Crystal  Symmetry  System  Method  Remark  Result
CdZn2HgSeTe3  Cm, No. 8  biaxially strained by -1% in the (001) plane  HSE06 hybrid DFT  without LO-TO splitting  highest zone-center phonon 183 cm-1
CaY2SnO6  R3, No. 146  biaxially strained by +1.5% in the (10-10) plane  GW (G0W0 from PBE)  -  calculated band gap 5.12 eV